First-principles data

Q: What does r²SCAN give for rhombohedral ZnWN2 (R3m, rhombohedral) (temperature: 300) (remark: without scattering by electrons)?
A: The highest principal lattice thermal conductivity (LTC) at 300 K from an r2SCAN phonon BTE calculation is 25.41 W m-1 K-1, the isotope-pure κ_ph at T = 300 K, averaged over directions (BTE, r2SCAN) is 21.72 W m-1 K-1, the r2SCAN phonon thermal conductivity in the a direction at 300 K from Boltzmann transport theory is 25.41 W m-1 K-1, the κ_L along b at 300 K (r2SCAN, phonon BTE) is 25.41 W m-1 K-1 and the lattice thermal conductivity along the c axis at 300 K (BTE, r2SCAN) is 11.66 W m-1 K-1.

Task: estimate the r²SCAN result for monoclinic CuAgP4 (P21/c, monoclinic) (temperature: 300).
Answer: highest principal lattice thermal conductivity (LTC) at 300 K from an r2SCAN phonon BTE calculation 1.28 W m-1 K-1, isotope-pure κ_ph at T = 300 K, averaged over directions (BTE, r2SCAN) 1.05 W m-1 K-1, r2SCAN BTE 4ph share of heat-carrying phonon scattering at T = 300 K 17.0 %, phonon mean free path at 50% cumulative lattice thermal conductivity at 300 K (BTE, r2SCAN) 17.9 nm, r2SCAN phonon thermal conductivity in the a direction at 300 K from Boltzmann transport theory 0.97 W m-1 K-1 and κ_L along b at 300 K (r2SCAN, phonon BTE) 1.08 W m-1 K-1

Task: estimate the r²SCAN result for tetragonal La4Bi2Mn2O4Te (I4/mmm, tetragonal) (temperature: 300) (remark: without scattering by spins).
Answer: highest principal lattice thermal conductivity (LTC) at 300 K from an r2SCAN phonon BTE calculation 5.09 W m-1 K-1, isotope-pure κ_ph at T = 300 K, averaged over directions (BTE, r2SCAN) 3.93 W m-1 K-1, r2SCAN phonon thermal conductivity in the a direction at 300 K from Boltzmann transport theory 5.09 W m-1 K-1, κ_L along b at 300 K (r2SCAN, phonon BTE) 5.09 W m-1 K-1 and lattice thermal conductivity along the c axis at 300 K (BTE, r2SCAN) 1.54 W m-1 K-1

Task: estimate the r²SCAN result for rhombohedral AlF3 (temperature: 300).
Answer: highest principal lattice thermal conductivity (LTC) at 300 K from an r2SCAN phonon BTE calculation 25.59 W m-1 K-1, isotope-pure κ_ph at T = 300 K, averaged over directions (BTE, r2SCAN) 20.69 W m-1 K-1, r2SCAN BTE 4ph share of heat-carrying phonon scattering at T = 300 K 7.0 %, phonon mean free path at 50% cumulative lattice thermal conductivity at 300 K (BTE, r2SCAN) 12.7 nm, r2SCAN phonon thermal conductivity in the a direction at 300 K from Boltzmann transport theory 18.24 W m-1 K-1 and κ_L along b at 300 K (r2SCAN, phonon BTE) 18.24 W m-1 K-1
In experiments on AlF3 (phase not stated), the thermal conductivity is 0.31 W/(m K) (cross-plane, 0.194-0.544 um film on sapphire).